Simulation summary

We ran HSE06+D3(BJ) on an iodine dopant on a tellurium site (site 1 of 2) in Pt₄SSe₅Te₂ [P3m1] (substituted fraction x = 1/6) (remark: doubtful: it includes the strain energy of another functional's geometry) and found that its substitutional energy is 0.80 eV.
We ran SevenNet-l3i5 (machine-learned potential) on Ag substituting for Au in AuCu5Zn2 [Pbam] (1 in 4) and found that its substitutional energy is 0.42 eV.
We ran r²SCAN-L on Te substituting for Cu in stannite Cu2ZnGeSe4 [I-42m] (1 in 10) (remark: doubtful: it includes the strain energy of another functional's geometry) and found that its substitutional energy is 2.47 eV.
We ran r²SCAN+rVV10 on an indium dopant on a gallium site in chalcopyrite silver selenogallate (substituted fraction x = 1/8) (remark: doubtful: it includes the strain energy of another functional's geometry) and found that its substitutional energy is 0.12 eV.
We ran DFT-HSE06 on a hafnium dopant on a lanthanum site in FeLa₂LiO₆ [R3̄] (substituted fraction x = 1/8) (remark: not the ground state; doubtful: it includes the strain energy of another functional's geometry) and found that its substitutional energy is -0.31 eV.
We ran r²SCAN+rVV10 on an iron dopant on a copper site in L12-ordered CuAu₃ (substituted fraction x = 1/8) and found that its substitutional energy is 0.67 eV.
We ran DFT-r2SCAN on a carbon dopant on a nitrogen site (next to 1 Ga and 3 In) in GaInNAs [Cm] (substituted fraction x = 1/8) and found that its substitutional energy is 1.81 eV.
When a germanium dopant on a sulfur site (site 1 of 2) in 4H-zinc monosulfide [P6₃mc] (substituted fraction x = 1/16) is calculated with DFT-r2SCAN, the substitutional energy is 4.49 eV.
When Bi substituting for Zn (site 3 of 7) in MgZn7S7Te [P1] (1 in 14) is calculated with DFT-PBEsol, the substitutional energy is 2.81 eV.
We ran r²SCAN+D3(BJ)-ATM on Si substituting for Ga (site 3 of 4) in Ga4SeS3 [P-6m2] (1 in 32) and found that its substitutional energy is 1.99 eV.
When a calcium dopant on a tantalum site in MoTaN [P4/nmm] (substituted fraction x = 1/8) is calculated with DFT-PBEsol, the substitutional energy is 0.48 eV.
When a titanium dopant on a strontium site in cubic perovskite strontium metasilicate (substituted fraction x = 1/8) is calculated with DFT-PBEsol, the substitutional energy is 4.11 eV.
When a sodium dopant on a niobium site in niobium(II) sulfide [P3̄m1] (substituted fraction x = 1/18) is calculated with DFT-PBEsol, the substitutional energy is 0.31 eV.
When a sodium dopant on a palladium site in cubic palladium diselenide (substituted fraction x = 1/8) is calculated with DFT-PBEsol, the substitutional energy is -0.43 eV.
When a rhodium dopant on an iron site in Fe₂NbBa₃O₉ [P3̄m1] (substituted fraction x = 1/4) is calculated with DFT-PBEsol, the substitutional energy is 1.42 eV.
When a tungsten dopant on a zirconium site in ZrSc₂Mg [P4/mmm] (substituted fraction x = 1/8) is calculated with DFT-HSE06, the substitutional energy is 1.27 eV.